Computed values

Q: What does transition-state theory on r2SCAN+rVV10 give for the etch step *GaCl2 + Cl2(g) → *GaCl2-Cl + Cl (on 1 P), where Cl is shared with Ga (Cl2 splitting its Cl-Cl bond; once the site has reacted with 2 Cl2) on pristine GaP(110) (cell area 1.25 nm²) (remark: not checked against measurements; a barrierless path may exist; a higher saddle may lie on the way; a lower path may exist; the molecule first splits at other atoms; the saddle covers only a later part of the step)?
A: The log10 of the rate constant of crossing the barrier in s⁻¹ (from the start of the path, 25 °C) is 6.5, the log10 of the rate constant of crossing the barrier in s⁻¹ (from the start of the path, 250 °C) is 9.1 and the log10 of the rate constant of crossing the barrier in s⁻¹ (from the start of the path, 600 °C) is 10.5.

Q: What does RPBE ΔSCF on r2SCAN+rVV10 geometries give for an O atom (bonded to C and Si, and to Si of the surface) of intact adsorbed Si(OEt)4 on pristine NiSi(010) in the Pnma setting with b as the smallest lattice parameter (coverage = 0.44/nm2) (remark: its lab check passed, but had no case like this; the thin slab distorts; the surface is metastable, as it has a lower form)?
A: The core-level O 1s binding energy (from the Fermi level, calibrated to one measured line) is 533.89 eV.

Task: estimate the ωB97M-V//ωB97X-D3(BJ) result for the gas-phase protolysis HfH3(CH3O) + H2 → HfH4 + CH3OH (remark: this method missed its lab check on transition metals' reaction enthalpies).
Answer: reaction enthalpy at 298 K 214.4 kJ/mol, Gibbs energy of reaction at 100 °C and 1 bar 206.9 kJ/mol, Gibbs energy of reaction at 200 °C and 1 bar 204.7 kJ/mol, Gibbs energy of reaction at 300 °C and 1 bar 202.8 kJ/mol and Gibbs energy of reaction at 400 °C and 1 bar 201.1 kJ/mol

Q: What does LAK with a full core hole on r2SCAN geometries give for an O atom (neighbours Ga at 1.93 Å (which has 4 O), Ga at 1.96 Å (4 O), Ga at 1.97 Å (4 O), Ga at 2.13 Å (5 O); 2.21 Å from the defect) at an O vacancy (charge +2; the missing O was bonded to 2 Ga and 1 Zn; nearest metals Ga at 1.8 Å, Zn at 2.0 Å, Ga at 2.1 Å, Ga at 3.3 Å and Ga at 3.7 Å) in low-density a-InGaZnO<sub>4</sub> (ρ = 5.53 g/cm³) (spectral broadening 1 eV, measured ZnO peak used as the energy calibration standard) (remark: not checked against measurements; a learned potential made the glass)?
A: The peak cross-section of the O K-edge absorption (the only peak) is 1.40 Mb.

Q: What does ωB97M-V/C-PCM//B3LYP-D4 give for the Si–C bond-breaking reaction of Si(OH)<sub>3</sub>-CH<sub>2</sub>Si(OH)<sub>3</sub> (a cluster modeling SiC or SiCO) with HF<sub>2</sub>⁻ in water (with 3 extra explicit water molecules and 1 M etchant, via an associative route) (remark: this method missed its lab check; the change with temperature is unreliable)?
A: The log10 of the Eyring rate per bond in s⁻¹ (80 °C, 1 mol/L of etchant) is -9.7.

Task: estimate the r2SCAN result for F at a vacancy trap on the Nb sublattice of Nb<sub>2</sub>N [P-31m] (F adjacent to 3 Nb and 3 N) (remark: not checked against measurements).
Answer: binding energy of interstitial F to the vacancy (positive if they attract, without zero-point energy) 2.35 eV and binding energy of interstitial F to the vacancy (positive if they attract, with zero-point energy) 2.37 eV

Q: What does HSE06 on r2SCAN geometries give for a Ga atom (bonded to 4 O; 3.39 Å from the defect) at interstitial H (charge -1; as H on metal; nearest metals Zn at 1.6 Å, Zn at 1.8 Å, In at 2.6 Å, Ga at 3.1 Å and Ga at 3.4 Å) in amorphous oxide with a metal composition of In:Ga:Zn = 2:3:1 (remark: such values missed their lab check; a learned potential made the glass; usually not the lowest form at this charge; includes a lasting rearrangement of the glass)?
A: The quadrupole coupling C_Q of ⁷¹Ga is 16.1 MHz.

Q: What does r2SCAN give for a Ga atom (bonded to 4 O; 3.34 Å from the defect) at interstitial H (charge +1; as a hydroxyl; nearest metals Ga at 2.4 Å, Ga at 2.4 Å, Ga at 2.8 Å, Ga at 3.0 Å and Ga at 3.3 Å) in amorphous Ga2O3 (remark: not checked against measurements; a learned potential made the glass; without the cell's charged background, about 0.2 eV higher per unit of positive charge; with the core hole its sign may differ)?
A: The initial-state Ga 1s binding-energy shift (relative to its element's mean in the defect-free film) is 0.23 eV and the initial-state Ga 1s binding-energy shift (relative to the same atom without the defect) is 0.10 eV.

Task: estimate the LAK on r2SCAN geometries result for an O atom (bonded to 2 In and 2 Ga; 3.08 Å from the defect) at interstitial H (charge -1; as a hydroxyl; nearest metals Ga at 2.5 Å, Ga at 2.6 Å, In at 2.8 Å, In at 3.0 Å and In at 3.1 Å) in a-InGaO (In:Ga = 1:2) (remark: such values missed their lab check; a learned potential made the glass; metals trap two of the electrons, and in HSE06 such forms are almost never as stable as charge +1; includes a lasting rearrangement of the glass).
Answer: quadrupole coupling C_Q of ¹⁷O 1.62 MHz

Task: estimate the rev-vdW-DF2 result for a layer of atomic N on the Si-terminated MnP-type RhSi(011) surface (axis setting b < a < c, N density 10.1 atoms nm⁻²) (remark: this method missed its lab check on pure metals; metastable, as a structure with a displaced host atom lies over 1 eV lower).
Answer: mean adsorption energy per N atom (N taken from gaseous NH3 minus 3/2 H2, negative if exothermic) 1.34 eV

Task: estimate the DD-RSH-CAM result for Ru on Ge's site in rutile GeO2 [P42/mnm].
Answer: distance from the Ru atom to its nearest neighbour, O (charge +2) 1.86 Å, displacement of the Ru atom from the lattice site (charge +2) 0.10 Å, distance from the Ru atom to its nearest neighbour, O (charge +1) 1.90 Å, displacement of the Ru atom from the lattice site (charge +1) 0.00 Å, distance from the Ru atom to its nearest neighbour, O (charge 0) 1.95 Å and displacement of the Ru atom from the lattice site (charge 0) 0.00 Å

Q: What does r2SCAN give for Be-substituted 4H-SiC (P63mc, 2.78% of C atoms replaced, dopant density 1.3×10²¹ cm⁻³) (periodically repeated neutral dopants, k site coordinated by 4 Si, r2SCAN lattice constants of the pristine host, site symmetry 3m, no SOC) (remark: not checked against measurements; another form is close in energy, and other methods may prefer it; the valence band edge is ill-defined)?
A: The calculated mean energy of the lowest minority-spin impurity band in the gap (above the valence band edge) is 0.79 eV, the calculated bottom of the lowest minority-spin impurity band in the gap (above the valence band edge) is 0.65 eV, the calculated top of the lowest minority-spin impurity band in the gap (above the valence band edge) is 0.94 eV, the filling of the lowest minority-spin impurity band in the gap is 91 %, the share on Be of the lowest minority-spin impurity band in the gap is 27 % and the share on Be's neighbors of the lowest minority-spin impurity band in the gap is 30 %.

Task: estimate the optB88-vdW//rev-vdW-DF2 result for CH<sub>3</sub>CH<sub>2</sub>OH* decomposition to CH<sub>3</sub>CHOH* + H* over Ir(111) in the presence of coadsorbed ethylcyclopentadienyl (EtCp) at 1.9 nm⁻² (supercell area of 1.61 nm²) (remark: the same calculation in rev-vdW-DF2 missed its lab check on clean surfaces' barriers).
Answer: activation barrier from the adsorbed reactant 0.80 eV and reverse activation barrier from the separately adsorbed products 0.75 eV

Task: estimate the r2SCAN+rVV10 result for the band of the antisymmetric Al-O stretch of O bonded to two Al and Hf (mixed with the skeletal bend at Al bonded to six O; antisymmetric Al-O stretch of OH bonded to two Al; one mode per cell) at the reacting site after the step O-H* + Hf(OMe)4 → O-Hf(OMe)3* + MeOH on hydroxyl-terminated α-Al<sub>2</sub>O<sub>3</sub>(0001) (15.3 μ-OH/nm²) (1.4 nm² surface cell) (remark: the product may have lower forms).
Answer: mean length of the stretching bonds 1.833 Å and Cartesian force constant between the bond's two atoms (along the bond) 7.9 eV/Å²

Task: estimate the LDA result for wurtzite ZnO doped with 25% Ca on the cation sites ((0001) film biaxially strained by +1%, one Zn<sub>36</sub>Ca<sub>12</sub>O<sub>48</sub> SQS, P reversal in 48 f.u., lowest path found, path unconstrained) (remark: not checked against measurements).
Answer: switching barrier 44.0 meV per formula unit

Task: estimate the PBEsol result for the band of the Si-Al stretch of Al bonded to two Al, C, N and Si (one mode per cell) at the reacting site after the step SiMe3* → SiMe2* + Me* (earlier: SiMe3(NMe2) dissociates at its bond to NMe2) on clean Al(111) surface (1.1 nm² surface cell) (remark: such values missed their lab check in r2SCAN+rVV10; the product may have lower forms).
Answer: harmonic wavenumber 361 cm-1

Task: estimate the HSE06 on r2SCAN geometries result for a Zn atom (bonded to 4 O; 3.41 Å from the defect) at interstitial H (charge +1; as a hydroxyl; nearest metals Zn at 2.5 Å, Ga at 2.5 Å, Zn at 2.5 Å, Zn at 2.6 Å and Zn at 2.7 Å) in a-GaZnO (Ga:Zn = 1:5) (remark: such values missed their lab check; a learned potential made the glass).
Answer: quadrupole coupling C_Q of ⁶⁷Zn 49.8 MHz

Task: estimate the r2SCAN result for oxygen vacancy near the interface of (0001)-oriented GaN with HfO<sub>2</sub> (a-HfO<sub>2</sub>/GaN(000-1) N-face, interface 2, 3.5 Å into the a-HfO<sub>2</sub>, site bonded to 4 Hf, E<sub>F</sub> = E<sub>VBM</sub>(GaN), O<sub>2</sub> molecule reference) (remark: one site in one model; includes a wider rearrangement of the stack; a nearby site is lower; a lower state of another sort isn't counted; not converged with the cell's size; a lower structure may be missing; not checked against measurements).
Answer: formation energy (charge +2) -0.21 eV

Q: What does HISS give for B on the N site in h-BN [P6<sub>3</sub>/mmc] (total magnetic moment 1 μB for q = -1 and 0 μB for q = -2) (remark: this method missed its lab check)?
A: The transition level above valence band (-1/-2) is 5.38 eV and the transition level below conduction band (-1/-2) is 0.88 eV.

Q: What does PBE0-D3(BJ)/SMD//B3LYP-D4 with no outer waters give for the aqueous complexation reaction [TiO(OH)<sub>4</sub>]²⁻ + C<sub>4</sub>H<sub>6</sub>O<sub>5</sub> = [Ti(C<sub>4</sub>H<sub>3</sub>O<sub>5</sub>)(OH)<sub>3</sub>]²⁻ + 2 H<sub>2</sub>O (ligand, in any protonation state: L-malate) (remark: not checked against measurements, and ωB97M-V/SMD's mean absolute error on binding constants is 9.3 log units)?
A: The log10 of the equilibrium constant at 25 °C is 25.9.

Q: What does r2SCAN give for Ga diffusing by the vacancy mechanism in TiB<sub>2</sub> [P6/mmm] (at a Ti lattice site with a paired Ti vacancy, rich limits bounded by the pure elements or by spontaneously forming vacancies, no competing compounds included) (remark: this method missed its lab check; may not be converged with the cell's size; an upper bound; diffusion in real samples may be far faster)?
A: The activation energy of diffusion with equilibrium vacancies (Ti-rich) is 10.16 eV and the activation energy of diffusion with equilibrium vacancies (B-rich) is 6.80 eV.

Task: estimate the HSE06 on r2SCAN geometries result for a Ga atom (bonded to 4 O; 3.77 Å from the defect) at interstitial H (charge +1; as a hydroxyl; nearest metals Zn at 2.4 Å, Zn at 2.5 Å, Zn at 2.6 Å, Zn at 3.2 Å and Zn at 3.2 Å) in a-GaZnO (Ga:Zn = 1:2) (remark: such values missed their lab check; a learned potential made the glass).
Answer: quadrupole coupling C_Q of ⁷¹Ga -13.3 MHz

Q: What does transition-state theory on r2SCAN+rVV10 give for the etch step (*O)2SiF2 + HF(g) + NH3(g) → (*O)SiF3 + *OH + NH3(g) (HF breaking the Si-O back bond, with NH3 as the proton's relay; once the site has reacted with 1 HF) on amorphous SiO<sub>2</sub> with a surface concentration of 1.4 free –OH sites/nm² (Si center, neighbors before reaction F (1.58 Å), F (1.58 Å), O (1.59 Å) and O (1.61 Å), scission of the 1.59 Å bond, 1.45 nm² cell) (remark: this method missed its lab check on barriers; a barrierless path may exist; one patch of a glass that a learned potential made; one site of one small amorphous model; other bonds change too; the products lie above the transition state; the saddle may be that of another motion; the surface is metastable, as it has a lower form)?
A: The log10 of the rate constant of crossing the barrier in s⁻¹ (from an intermediate, 25 °C) is 2.1, the log10 of the rate constant of crossing the barrier in s⁻¹ (from an intermediate, 250 °C) is 7.4 and the log10 of the rate constant of crossing the barrier in s⁻¹ (from an intermediate, 600 °C) is 10.2.

Task: estimate the BEEF-vdW on rev-vdW-DF2 geometries result for an ordered monolayer of the thiol C12H10S (R-SH → RS* + ½ H2, R = biphenyl-4-yl) on bare Co(0001) surface (packing density 3.81 molecules/nm², 2 per supercell) (remark: not checked against measurements).
Answer: reaction energy per molecule (from the uncoated surface and the gas, negative if favourable) -1.70 eV and work function of the uncoated surface 5.14 eV

Task: estimate the PBEsol ΔSCF on r2SCAN geometries result for a substitutional Be impurity at the C site in 4H-SiC [P6<sub>3</sub>mc] (4H polytype, charge +2, on the C site with 4 Si at 1.89 Å, atom: Si with 3 C at 1.86 to 2.10 Å and 1 Be at 2.44 Å, 1.8 Å from the defect) (remark: such values missed their lab check; the frozen core may make Si's shifts 10 to 20% too large).
Answer: core-level Si 2p binding-energy shift (relative to the same site in the perfect crystal) 0.62 eV and core-level Si 2p binding-energy shift (relative to the mean over Si's sites in the perfect crystal) 0.64 eV

Task: estimate the result of a mean-field microkinetic model on r2SCAN+rVV10//rev-vdW-DF2 (worse than guessing on published processes) for thermal ALD of NiAl on Al-terminated NiAl(100) from Ni(iPr-amd)2, then Al(CH3CH(CH2)CH3)3 (doses: 10 Pa for 2 s then 100 Pa for 10 s, with 5 s purges, iPr-amd: N,N'-diisopropylacetamidinate) (remark: this model missed its lab check; the model has no sink for the precursor's carbon, so any that stays limits growth; the cycles deposit an excess of the co-reactant's metal, with solid AlN favoured; the co-reactant alone keeps depositing its own metal; not yet steady).
Answer: net Al growth per cycle (200 °C) 10 atoms/nm², net Ni growth per cycle (200 °C) 0.00 atoms/nm², net Al growth per cycle (300 °C) 280 atoms/nm² and net Ni growth per cycle (300 °C) 0.0051 atoms/nm²

Task: estimate the HSE06 on r2SCAN geometries result for an O atom (bonded to 1 Ga and 2 Zn; 2.87 Å from the defect) at an O vacancy holding one H (charge -1; as H on metal; the missing O was bonded to 1 Ga and 3 Zn; nearest metals Ga at 1.8 Å, Zn at 2.6 Å, Zn at 2.6 Å, Zn at 2.7 Å and Ga at 2.8 Å) in a-GaZnO (Ga:Zn = 1:1) (remark: such values missed their lab check; a learned potential made the glass; metals trap two of the electrons; includes a lasting rearrangement of the glass).
Answer: quadrupole coupling C_Q of ¹⁷O 5.47 MHz

Q: What does optB86b-vdW on r2SCAN geometries give for a substitutional Ag impurity at the Hf site in HfB<sub>2</sub> [P6/mmm] (element-rich limits at μ<sub>i</sub> = μ<sub>i</sub>(pure element) or where a vacancy formation energy reaches zero, other compounds neglected) (remark: not checked against measurements; may not be converged with the cell's size)?
A: The solution energy (Hf-rich, Ag from bulk Ag) is 5.88 eV and the solution energy (B-rich, Ag from bulk Ag) is 2.76 eV.

Task: estimate the rev-vdW-DF2 result for the reaction NH3* → NH2* + H* on Mo(110) precovered with 2.3 acac per nm² (1.75 nm² cell, acac: acetylacetonate) (remark: not checked against measurements; the layer rearranges into a lower form than its reference; the layer has a lower arrangement that the search missed).
Answer: reaction energy (each species adsorbed separately) -0.68 eV

Task: estimate the RPBE on rescaled r2SCAN geometries result for interstitial C in Ag [Fm-3m] (most stable site, C next to 6 Ag, C taken from diamond) (remark: the same calculation in r2SCAN missed its lab check on heats of solution).
Answer: solution energy (without zero-point energy) 4.01 eV

Q: What does DD-r2SCAN give for a substitutional Cl impurity at the O site next to a substitutional Nb impurity at the Zr site in m-ZrO<sub>2</sub> (charge-state-specific ground-state geometry) (remark: the supercell may bias an open shell's anisotropy; not checked against measurements)?
A: The lowest principal value of the elastic dipole (positive if it expands the crystal) (charge +1, Fermi level at the valence band top) is -6.0 eV, the middle principal value of the elastic dipole (positive if it expands the crystal) (charge +1, Fermi level at the valence band top) is 0.5 eV and the highest principal value of the elastic dipole (positive if it expands the crystal) (charge +1, Fermi level at the valence band top) is 17.6 eV.

Q: What does r2SCAN-D4//ωB97X-D3(BJ) give for gaseous P(NEtMe)2(OH) (name: bis(ethylmethylamino)(hydroxy)phosphine) (remark: not checked against measurements)?
A: The vertical ionization energy is 7.30 eV and the adiabatic ionization energy is 6.81 eV.